Sr<sub>6</sub>Lu<sub>17</sub>AuO<sub>32</sub> (Pm) by HSE06 -> volume 13.8 A^3/atom
ZrTaWB<sub>6</sub> (P6<sub>3</sub>/mmc) by r2SCAN -> total magnetic moment per atom 0.00 μ_B/atom
CsGdZnTe<sub>3</sub> (Cmcm) by r²SCAN+rVV10 -> maximum local magnetic moment 7.02 μ_B, saturation magnetisation μ_0M_s 0.00 T, ferromagnetic stabilization energy relative to the lowest competing magnetic order -2 meV per magnetic atom
Na2PdCl5 (P-1), no spin by r2SCAN -> volume 24.7 A^3/atom